Simulation summary

Compound, Space group, Case, Functional, Remark, Result
wurtzite beryllium monoxide, -, "diffusion of interstitial P, path: the lowest for long-range travel, charge -1", DFT (PBEsol), not checked against measurements, migration barrier E_m 0.98 eV
polar o-phase (Pca21) Hf₀.₅Zr₀.₅O₂ (011) film with 8 layers of metal ions and vacuum on both sides, -, "1 × (H⁺ attached to the negative side, Cl⁻ to the positive side) per 37 Å² cell, Hf and Zr occupying alternate planes, polar along c", r2SCAN+rVV10, not checked against measurements, "effective coordination number in cation layer 7, counted from the positively polarized surface 6.8; effective coordination number in cation layer 8, counted from the positively polarized surface 5.3"
one additional F atom incorporated in an amorphous Ti₃₅Si₂₂N₄₃ matrix, -, averaged over cells, r2SCAN on a learned potential's geometries, "a learned potential made the glass; too high, as those sites weren't relaxed in DFT", median energy of its other sites above the most stable 2.16 eV
InGaZnO₄ (indium gallium zinc oxide), "P2/m, #10", "F_O, cation-ordered structure, lowest-energy configuration for each charge state", r2SCAN meta-GGA, not checked against measurements, "defect relaxation volume in charge state +1 at E_F = E_VBM 4.2 Å3; relaxation volume (charge state +1, electron reservoir at the CBM) 7.4 Å3; sensitivity of the defect formation energy to biaxial tensile strain in the (001) plane, charge state +1, electron chemical potential at the VBM 38 meV/%; rate of change of formation energy with axial tensile strain, stress applied along [100] only, charge +1, electron chemical potential at the valence band maximum 4 meV/%"